{"formula": "Ba3 O9 Ti2 Zr1", "sg": "#65", "xc": "DFT-r2SCAN", "conduction-band effective mass [m0]": 0.69}